DFT results

With r2SCAN, we obtain for Nb4Ru4Ir (I4/mmm) a reflectance dip wavelength of 560 nm and a reflectance at the dip of 59 %. With r2SCAN, we obtain for La2RhPdP2O2 (P-4m2) a reflectance dip wavelength of 740 nm and a reflectance at the dip of 15 %.